Crystal; Case; Method; Result
H-terminated Ge(111) (one H per surface Ge atom); etch step (*Ge)3GeH + NF2(g) → (*Ge)3Ge• + NHF2(g) (NF2• taking H), 1.25 nm² supercell; r²SCAN+rVV10; "ΔZPE‡ (relative to the adsorbed state) -0.05 eV; ZPE correction to E_TS (referenced to the separated reactants) -0.04 eV; zero-point vibrational energy (ZPVE) correction to the pre-reaction adsorption energy 0.02 eV; zero-point vibrational energy (ZPVE) correction to the reaction energy, with reactants and products at infinite separation 0.16 eV"
α-quartz SiO2(10-10) with 7.6 vicinal silanols per nm²; "reaction O-H* + Si2Cl6 → O-Si(SiCl3)Cl2* + HCl (first ligand exchange; SiCl3 = trichlorosilyl), 1.31 nm² surface cell"; r²SCAN+rVV10; "zero-point correction to the barrier height measured from the adsorbed reactants -0.06 eV; ΔZPE‡ relative to the separated reactants -0.04 eV; ΔZPE of adsorption prior to reaction 0.01 eV; ΔE_ZPE of reaction, separated products minus separated reactants -0.13 eV"